DFT results

[DFT-r2SCAN] tetragonal ZrVGe (space group I4/mmm, No. 139): net spin moment = 0.00 μB per atom
[r2SCAN+rVV10 with HSE06 band edges] CdCN2(01-12) [R-3m]/La2Si2O7(001) [P21/c] heterostructure: valence band lineup (CdCN2 measured from La2Si2O7) = 1.39 eV, conduction band lineup (CdCN2 measured from La2Si2O7) = -1.96 eV
[DFT-r2SCAN] Pt3Mg/a-HfO2 interface (remark: a learned potential made the glass; this method failed a lab check: effective work function on HfO₂): effective work function = 4.54 eV
[r2SCAN with HSE06 band edges] Bi contact to GaSb(001) (remark: this method failed a lab check: a barrier's change between two contacts on one III–V crystal; this method failed a lab check: a barrier's change between two nitrides or other such compounds on Si or Ge): Schottky barrier Φn = 0.362 eV, Schottky barrier Φp = 0.176 eV; vs measured: Bi on GaSb: Schottky barrier for electrons = 0.2 eV (300 K, n-type, highest reported value)
[r2SCAN+rVV10] MoO2(101) [P42/mnm]/Nb2O5(100) [C2/c] interface: minimum interfacial distance = 2.06 angstrom, interface dipole potential = -1.84 eV
[r2SCAN+rVV10] Co(0001) on CaWO4(001) (scheelite structure) (remark: this method failed a lab check: a work of adhesion's change between two substrates): work of separation W_sep = 0.860 J/m², work of adhesion (capped at twice the metal surface energy) = 0.856 J/m², wetting angle = 132 °
[r2SCAN with HSE06 band edges] Au3Ti/a-HfO2 interface (remark: a learned potential made the glass; doubtful): Schottky barrier Φp = 3.89 eV
[r2SCAN+rVV10] V3Sn(100) [Pm-3n]/Hf(10-10) [P63/mmc] interface: work of separation W_sep = 4.22 J/m², minimum interfacial distance = 2.61 angstrom, work function of V3Sn minus that of Hf = -0.291 eV